compound	case	theory	remark	mixing enthalpy ΔH_mix with respect to GeC and SnC in the same 2D structure [meV per atom]
ordered Sn₀.₂₅Ge₀.₇₅C	nanosheet	PET-OMat-S (machine-learned potential)	doubtful: the cell and its end members may not have kept one structure	39.88